First-principles data

When Si0.84Ba0.06Al0.05B0.05OxNy glass (N/(N+O) = 0.41) is calculated with r2SCAN+rVV10 (remark: a learned potential made the glass), the average Z*(Al) is 2.74 e, the average Z*(B) is 2.02 e, the average Z*(Ba) is 2.68 e, the average Z*(N) is -2.15 e, the average Z*(O) is -1.82 e and the average Z*(Si) is 3.17 e.
We ran HSE06 on H(O) in Zr0.3333O0.6667 glass (mean over sites) (remark: this method missed its lab check; a learned potential made the glass) and found that its vertical defect level above Ev, charge state 0 to +1 is 3.71 eV and its vertical trap depth below the conduction band edge for q = 0 → +1 is 1.51 eV.